Simulation summary

Within HSE06 hybrid DFT, BiMgNi2O6 (R3) is found to have a calculated E_g of 0.0 eV.
orthorhombic Na3LiP2O7 (C222_1, #20) was studied in GW (G0W0 from r2SCAN), where its calculated E_g equals 8.9 eV.
tetragonal La2Ir4InAs3 (P-4m2, #115) was studied in r2SCAN meta-GGA, where its calculated E_g equals 0.0 eV.
rhombohedral Fr2KVF6 (R-3m, #166) was studied in HSE06 hybrid DFT, where its calculated E_g equals 3.7 eV.
triclinic BaBeNpN3 (P-1, #2) was studied in HSE06 hybrid DFT, where its calculated E_g equals 1.9 eV.
Within HSE06 hybrid DFT, trigonal InGaSeS (P-3m1, #164) is found to have a calculated E_g of 1.7 eV.
monoclinic ZnCo3(P2O7)2 (P2_1/c, #14) was studied in HSE06 hybrid DFT, where its calculated E_g equals 4.4 eV.
Ba2AuGa2 (C2/c) was studied in r2SCAN meta-GGA, where its calculated E_g equals 0.0 eV.
Within HSE06 hybrid DFT, tetragonal Ba4SnBi (I4_1/amd, #141) is found to have a calculated E_g of 0.0 eV.
Na2Tl3RhF9 (P-3m1) was studied in HSE06 hybrid DFT, where its calculated E_g equals 0.8 eV.
Within HSE06 hybrid DFT, LiTiCoSn (F-43m) is found to have a calculated E_g of 1.5 eV.
Within r2SCAN+U, triclinic Ni3Mn2Ti(PO4)6 (P1, #1) is found to have a calculated E_g of 0.5 eV.
tetragonal SrHg2F8 (I422, #97) was studied in HSE06 hybrid DFT, where its calculated E_g equals 2.4 eV.
Within HSE06 hybrid DFT, NdPO4 (P21/c) (remark: 4f levels left out) is found to have a calculated E_g of 7.5 eV.
Within r2SCAN meta-GGA, tetragonal Lu3Ru2Hg (P4/mmm, #123) is found to have a calculated E_g of 0.0 eV.
rhombohedral Ca2SnS (R-3m, #166) was studied in HSE06 hybrid DFT, where its calculated E_g equals 0.0 eV.